DFT results

At the r2SCAN ΔSCF on r2SCAN+rVV10 geometries level, a surface N atom (bonded to 2 Si, and to C of the adsorbate; 0.3 Å below the adsorbate-free surface's top heavy atom; one of 2 alike) beside intact adsorbed hexafluoroacetylacetone (enol) on bare β-Si3N4(0001) (coverage 0.67 per nm²) (remark: its lab check passed, but had no case like this; the surface is metastable, as it has a lower form; at best metastable, as a reacted form is lower) shows a N 1s core ionization energy (relative to the vacuum level of the surface with no adsorbate, calibrated using one experimental peak) of 403.58 eV, a N 1s chemical shift referenced to the substrate's own N 1s line of 0.94 eV, a N 1s core-level shift excluding final-state screening, relative to the same line of the substrate of 0.58 eV and a N 1s final-state shift vs. the substrate line of 0.36 eV.